Calculated properties

Si-terminated fluorite-type NiSi<sub>2</sub>(111) with one Cl adatom per surface cell, terminated with the top layer 0.78 Å above the next ((Ni)) layer, surface cell area 151 Å²; r2SCAN meta-GGA; mean Si-Cl bond length between added atoms and substrate 2.08 angstrom
Cl-adsorbed PdSi(010) surface in the MnP structure, 1 Cl atom per cell, lateral cell area of 137 Å²; r2SCAN meta-GGA; mean Si-Cl bond length between added atoms and substrate 2.09 angstrom